At the r2SCAN ΔSCF level, an O atom (neighbours Zn at 2.00 Å (which has 4 O), Zn at 2.05 Å (4 O), In at 2.11 Å (6 O), In at 2.15 Å (5 O)) in low-density a-InGaZnO4 model with ρ = 4.75 g·cm⁻³ (defect-free quenched configuration #6) (remark: not checked against measurements; a learned potential made the glass) shows an O 1s chemical shift in binding energy, referenced to the average of all O sites in the defect-free film of -0.26 eV.